Calculated properties

Q: What does B2GP-PLYP-D3(BJ)//ωB97X-D3(BJ) give for the gas-phase dissociative ionization e⁻ + SnMe2(NH2) → SnMe2 + NH2⁺ + 2 e⁻ (remark: not checked against measurements)?
A: The thermochemical threshold energy at 0 K is 13.14 eV.

Task: estimate the B2GP-PLYP-D3(BJ)//ωB97X-D3(BJ) result for the gas-phase dissociative ionization e⁻ + BiI2 → BiI + I⁺ + 2 e⁻ (remark: not checked against measurements).
Answer: thermochemical threshold energy at 0 K 12.03 eV

Q: What does PBE0-D3(BJ)//ωB97X-D3(BJ) give for the gas-phase ion-pair formation e⁻ + SbH2(SMe) → SbH2⁺ + SMe⁻ + e⁻ (remark: not checked against measurements)?
A: The thermochemical threshold energy at 0 K is 9.39 eV.

Q: What does r2SCAN-D4//ωB97X-D3(BJ) give for the reaction SiF<sub>2</sub>ClI(g) + e⁻ → SiF<sub>2</sub>Cl(g) + I⁻(g) (remark: not checked against measurements)?
A: The thermochemical threshold energy at 0 K is 0.19 eV.

Q: What does ωB97M-V//ωB97X-D3(BJ) give for the gas-phase ion-pair formation e⁻ + CF2=CFCH=CH2 → C2F3⁻ + C2H3⁺ + e⁻ (parent molecule: 1,1,2-trifluoro-1,3-butadiene) (remark: not checked against measurements)?
A: The thermochemical threshold energy at 0 K is 11.40 eV.

Q: What does PBE0-D3(BJ)//ωB97X-D3(BJ) give for the gas-phase dissociative electron attachment e⁻ + TMCTS → C4H15O4Si4 (SMILES C[Si]1O[SiH](C)O[SiH](C)O[SiH](C)O1) + H⁻ (parent molecule: 2,4,6,8-tetramethylcyclotetrasiloxane) (remark: not checked against measurements)?
A: The thermochemical threshold energy at 0 K is 3.25 eV.

Task: estimate the CCSD(T)//ωB97X-D3(BJ) result for ion-pair production in the gas phase (e + CBr<sub>3</sub>I → CBr<sub>3</sub>⁺ + I⁻ + e) (remark: not checked against measurements).
Answer: thermochemical threshold energy at 0 K 6.54 eV

Q: What does CCSD(T)//ωB97X-D3(BJ) give for the reaction IrCl₂Br₂(g) + e⁻ → IrCl₂Br⁺(g) + Br(g) + 2e⁻ (remark: not checked against measurements; a ground state's spin is unsure)?
A: The thermochemical threshold energy at 0 K is 11.16 eV.

Task: estimate the B2GP-PLYP-D3(BJ)//ωB97X-D3(BJ) result for the reaction CClBrI(g) + e⁻ → CClI(g) + Br⁻(g) (remark: not checked against measurements).
Answer: thermochemical threshold energy at 0 K -0.82 eV

Task: estimate the ωB97M-V//ωB97X-D3(BJ) result for the formation of the MgI⁺/OH⁻ ion pair in electron collisions with free MgI(OH) molecules (remark: not checked against measurements).
Answer: thermochemical threshold energy at 0 K 10.28 eV

Q: What does PBE0-D3(BJ)//ωB97X-D3(BJ) give for the gas-phase dissociative electron attachment e⁻ + MeCH=NH → CH3CNH + H⁻ (parent molecule: ethanimine) (remark: not checked against measurements)?
A: The thermochemical threshold energy at 0 K is 3.31 eV.

Task: estimate the CCSD(T)//ωB97X-D3(BJ) result for the AsF + O⁺ + 2e⁻ channel in the electron ionization of gas-phase AsOF (remark: not checked against measurements).
Answer: thermochemical threshold energy at 0 K 19.07 eV

Q: What does ωB97M-V//ωB97X-D3(BJ) give for the gas-phase dissociative electron attachment e⁻ + ZnEt(NiPr2) → Zn(NiPr2)⁻ + C2H5 (remark: not checked against measurements)?
A: The thermochemical threshold energy at 0 K is 1.72 eV.

Q: What does PBE0-D3(BJ)//ωB97X-D3(BJ) give for the gas-phase DEA reaction CHCl<sub>2</sub>Br + e⁻ → CCl<sub>2</sub>Br⁻ + H (remark: not checked against measurements)?
A: The thermochemical threshold energy at 0 K is 1.81 eV.

Task: estimate the ωB97M-V//ωB97X-D3(BJ) result for e + HfCl<sub>2</sub>Br<sub>2</sub> → Cl + HfClBr<sub>2</sub>+ + 2e (dissociative ionization, gas phase) (remark: not checked against measurements).
Answer: thermochemical threshold energy at 0 K 12.88 eV

Task: estimate the r2SCAN-D4//ωB97X-D3(BJ) result for the gas-phase dissociative electron attachment e⁻ + GeCl4(py) → GeCl3(py)⁻ (as loosely held pieces) + Cl (py: pyridine) (remark: not checked against measurements).
Answer: thermochemical threshold energy at 0 K -0.21 eV

Task: estimate the B2GP-PLYP-D3(BJ)//ωB97X-D3(BJ) result for the gas-phase dissociative ionization e⁻ + GaEtCl2 → GaEtCl + Cl⁺ + 2 e⁻ (remark: not checked against measurements).
Answer: thermochemical threshold energy at 0 K 17.23 eV

Q: What does r2SCAN-D4//ωB97X-D3(BJ) give for the gas-phase ion-pair formation e⁻ + GeCl(NMe2)2 → Ge(NMe2)2⁺ + Cl⁻ + e⁻ (remark: not checked against measurements)?
A: The thermochemical threshold energy at 0 K is 5.97 eV.

Q: What does CCSD(T)//ωB97X-D3(BJ) give for the gas-phase dissociative electron attachment e⁻ + NbO → Nb + O⁻ (remark: not checked against measurements; some of this molecule's thresholds have a large triples correction)?
A: The thermochemical threshold energy at 0 K is 6.36 eV.

Task: estimate the PBE0-D3(BJ)//ωB97X-D3(BJ) result for the gas-phase reaction e + Y(SH)<sub>3</sub> → SH⁺ + Y(SH)<sub>2</sub> + 2e (remark: not checked against measurements).
Answer: thermochemical threshold energy at 0 K 14.39 eV

Task: estimate the ωB97M-V//ωB97X-D3(BJ) result for the gas-phase dissociative electron attachment e⁻ + TiMe3 → TiMe2 + CH3⁻ (remark: not checked against measurements).
Answer: thermochemical threshold energy at 0 K 2.67 eV

Task: estimate the B2GP-PLYP-D3(BJ)//ωB97X-D3(BJ) result for the gas-phase dissociative electron attachment e⁻ + AlMe(iBu) → AlMe + iBu⁻ (remark: not checked against measurements).
Answer: thermochemical threshold energy at 0 K 1.72 eV

Q: What does CCSD(T)//ωB97X-D3(BJ) give for the gas-phase dissociative ionization e⁻ + CH2FBr → CH2F⁺ + Br + 2 e⁻?
A: The thermochemical threshold energy at 0 K is 11.89 eV.

Task: estimate the B2GP-PLYP-D3(BJ)//ωB97X-D3(BJ) result for the gas-phase dissociative ionization e⁻ + GeMe3(iPr) → GeMe3⁺ + iPr + 2 e⁻ (remark: not checked against measurements).
Answer: thermochemical threshold energy at 0 K 9.40 eV